Simulation summary

Within rev-vdW-DF2, Ti(N(CH3)2)CpN adsorbed on N/Ti-terminated TiN(100) is found to have a smallest bond length between Ti of the adsorbate and N of the surface of 2.05 angstrom, a shortest Ti(adsorbate)–Ti(surface) bond length of 2.78 angstrom, a smallest bond length between N of the adsorbate and Ti of the surface of 1.84 angstrom, a r_max(Ti–N), adsorbate-internal bonds of 2.10 angstrom, a r(C–N) within the adsorbate of 1.47 angstrom and a r_max(Ti–C), adsorbate-internal bonds of 2.50 angstrom.